Calculated properties

According to DFT-PBEsol, chlorine at the Σ3 (110) twist boundary in body-centered cubic molybdenum (one solute atom per 0.84 nm²) (remark: the same calculation in r2SCAN missed its lab check) has a segregation energy at the most stable site, relative to a substitutional site in bulk Mo (negative = favorable segregation) of -0.51 eV.